| Crystal | Space group | System | Theory | Result |
|---|---|---|---|---|
| Sc2PBi | P63/mmc | As substituting for Bi, 1 in 8 | r²SCAN+rVV10 | near-Fermi-level density of states (DOS, window half-width ≈ 0.4 eV) 0.379 states/eV per atom |
| Mn4TaHf3(110) | P4/mmm | 6.6 Å film | PBEsol+DMFT | largest screened d-shell local moment in the paramagnetic phase 1.932 μB; highest instantaneous on-site magnetic moment of the d electrons 2.623 μB; mass enhancement factor 2.522 |
| Bi2OSF2(110) | Pmc21 | 3.4 Å film | HISS+SOC | calculated E_gap 2.76 eV |
| La5Si2Te | Fmmm | - | PBEsol | near-Fermi-level density of states (DOS, window half-width ≈ 0.4 eV) 1.211 states/eV per atom |